Calculated properties

formula; space group; method; Sb 5p PDOS per atom integrated over occupied states; Sb 5p-band center vs. EF (occupied states) [eV]
tetragonal Y2AuSb4; P-4m2, tetragonal; r2SCAN+rVV10; 3.5; -2.80